Simulation summary

With HSE06, we obtain for substitutional molybdenum on the titanium site in rutile TiO₂ (#136) (charge -1, spin 3/2, about D2h symmetry, nucleus: Ti with 6 O at 1.92 to 2.00 Å, 3.56 Å from the atom with the most spin, mean of 4 alike) (remark: hardly checked against measurements for such a metal; much of the isotropic part may be the PAW potential's error; the orbital term is left out, and may be large) a ⁴⁷Ti principal hyperfine coupling constant (smallest in magnitude) of -0.14 MHz, a ⁴⁷Ti hyperfine matrix eigenvalue with the second-largest absolute value of -0.60 MHz, a ⁴⁷Ti hyperfine matrix eigenvalue with the largest absolute value of -1.12 MHz and a core spin-polarisation contribution to the ⁴⁷Ti Fermi contact term of 0.81 MHz.